Computed values

formula & symmetry & method & density ρ [g cm⁻³] & energy relative to competing phases [meV per atom] & cohesive energy per atom [eV/atom] \\
\hline
ordered ZnSiAs1.5P0.5 & C2 & r²SCAN & 4.42 & 3 & 3.33 \\
AlTiNbO6 & Pc & r²SCAN & 4.69 & 32 & 6.65 \\